[rev-vdW-DF2] bond scission of adsorbed CH3C(C)CH2 that gives CH3C(C)CH* and H* on iridium (111) (remark: this method missed its lab check): activation barrier relative to the adsorbed reactant = 0.68 eV
[RPBE//r2SCAN+rVV10] InF3(01-12), reaction In(NMe2)2* + F* + HNMe2(g) → In(NMe2)3* + HF(g) at a top In atom (originally bonded to 6 F), 1.17 nm² cell (remark: not checked against measurements; a state may be metastable): ligand uptake energy (negative = exothermic) = 0.92 eV